## monoclinic HfO2 (P21/c), Li on Hf's site, net spin 2 μB at charge +1 and 1 μB at charge 0
DD-r²SCAN + one-dimensional multiphonon theory with HSE06 coupling results
remark: the same atoms are lower as another defect; the host also self-traps holes; from an extrapolated curve; near or past the s-wave limit, so it only shows fast capture; such values missed their lab check badly, and real capture can be far faster
direct nonradiative multiphonon hole capture cross section at T = 300 K, initial charge state 0: 1.8e-14 cm²